Simulation summary

| Formula | Space group | Case | Theory | Result |
|---|---|---|---|---|
| Al$_6$ZnMgEu$_2$ | C222 | - | PET-OMat-S (machine-learned potential) | polycrystalline shear modulus in the Voigt-Reuss-Hill approximation 35.63 GPa; Hill Young's modulus E$_H$ 87.40 GPa; maximum phonon frequency at Γ (simulation cell) 377.5 1/cm; ΔH$_{mix}$ relative to EuMgAl$_3$ (I$\bar{4}$m2) and EuZnAl$_3$ (I$\bar{4}$m2) 0.647 meV/atom; polycrystalline Poisson's ratio ν (Hill average) 0.226; polycrystalline longitudinal sound velocity 4.865 km s⁻¹ |
| GaPdO$_2$ | R$\bar{3}$m | (10$\bar{1}$0) face, t$_{film}$ = 8.4 Å | r²SCAN | computed energy gap 0.0 eV |